Computed values

crystal, symmetry, system, method, result
MnFe₆CoB₄, Cmm2, -, r²SCAN, "near-Fermi-level density of states (DOS, window half-width ≈ 0.4 eV) 0.469 states/eV per atom; electron spin polarization in an energy window around EF -34.78 %; largest local spin magnetic moment μ_spin 2.828 μ_B"
MgYSn₂(100) surface, I4/mmm, 9.0 Å film, HSE06, electron work function 3.42 eV